Calculated properties

crystal  symmetry  case  functional  remark  result
CdHg2Te4Zn  Pmm2  uniaxially strained by -2.4% along [001]  MACE-MPA-0+D3(BJ) (machine-learned potential)  -  strain energy per atom 1.193 meV per atom; uniaxial tensile stress (negative in compression) -0.454 GPa
PbSiF6  R-3  +1% biaxial strain in the (10-10) plane  LDA  -  strain energy per atom 0.274 meV per atom; mean in-plane stress (negative in compression) 0.455 GPa
tetragonal AgI  P4/nmm  +3% biaxial strain in the (001) plane, other dimensions held  PBE+D3(BJ)  -  strain energy per atom 6.156 meV per atom; mean in-plane stress (negative in compression) 1.097 GPa
AlBBiPd6  P-6  uniaxial strain ∥ [0001]: -3.6%, transverse dimensions constant  PET-OMat-S (machine-learned potential)  -  strain energy per atom 11.96 meV per atom; uniaxial tensile stress (negative in compression) -7.298 GPa
thortveitite (O7Sc2Si2)  C2/m  under biaxial strain of +2% in the (001) plane, other dimensions fixed  PBEsol  -  strain energy per atom 9.552 meV per atom; mean in-plane stress (negative in compression) 6.847 GPa
GeSi2Sn  P3m1  uniaxially strained by +0.75% along [11-20]  GFN1-xTB (tight binding)  -  strain energy per atom 0.362 meV per atom; uniaxial tensile stress (negative in compression) 0.605 GPa
CGe3Si2  Cm  [001]–[010] shear strain: +1.5%  PET-OMAD-S (machine-learned potential)  -  strain energy per atom 0.540 meV per atom; shearing stress 0.620 GPa
β-BiI  C2/m  +1.5% biaxial strain in the (001) plane  PET-MAD-S 1.6+D3(BJ) (machine-learned potential)  -  strain energy per atom 1.685 meV per atom; mean in-plane stress (negative in compression) 0.445 GPa
rutile-type F2Ni  -  under biaxial strain of +3% in the (001) plane, other dimensions fixed  CHGNet 0.3.0 (machine-learned potential)  -  strain energy per atom 8.509 meV per atom; mean in-plane stress (negative in compression) 3.778 GPa
Ge4Si  Imma  -3% isotropic strain within the (001) plane  PBEsol  doubtful  strain energy per atom 18.64 meV per atom
spinel Na2O4W  -  uniaxially strained by -4.5% along [111]  CHGNet 0.3.0 (machine-learned potential)  -  strain energy per atom 4.224 meV per atom; uniaxial tensile stress (negative in compression) -2.048 GPa
NiPd2PtSi4  Pm  uniaxially strained by +1% along [010]  PET-OMAD-S (machine-learned potential)  -  strain energy per atom 0.381 meV per atom; uniaxial tensile stress (negative in compression) 0.875 GPa
BaZnAsF  P4/nmm  -2.4% uniaxial strain along [100], other dimensions held  PBEsol  -  strain energy per atom 4.502 meV per atom; uniaxial tensile stress (negative in compression) -2.993 GPa
InLi2Pd  F-43m  uniaxially strained by +0.75% along [111]  PET-MAD-S 1.6 (machine-learned potential)  -  strain energy per atom 0.188 meV per atom; uniaxial tensile stress (negative in compression) 0.560 GPa
chalcopyrite AgAlSe2  -  under biaxial strain of +3% in the (110) plane, other dimensions fixed  PET-MAD-S 1.6 (machine-learned potential)  -  strain energy per atom 16.06 meV per atom; mean in-plane stress (negative in compression) 3.278 GPa
BiIn2Sb  P2_1/m  under biaxial strain of +2.4% in the (001) plane, other dimensions fixed  PET-OMAD-S (machine-learned potential)  -  strain energy per atom 7.229 meV per atom; mean in-plane stress (negative in compression) 1.598 GPa